Calculated properties

Calculations on a neutral Ta-site vacancy (V(Ta)) in Ti₃TaWC₅ (space group R3m, No. 160) (40-atom cell, from the pure elements) with PET-OMat-S (machine-learned potential) (remark: doubtful: the cell's symmetry or starting geometry may have kept it from a lower structure) yield a formation energy of 5.89 eV. Calculations on a neutral Se-site vacancy (V(Se)) (site 4 of 4) in Hf₂ZrSnSe₈ (space group P2/m, No. 10) (24-atom cell, from the pure elements) with HSE06+D3(BJ) (remark: doubtful: it includes the strain energy of another functional's geometry) yield a formation energy of 4.53 eV.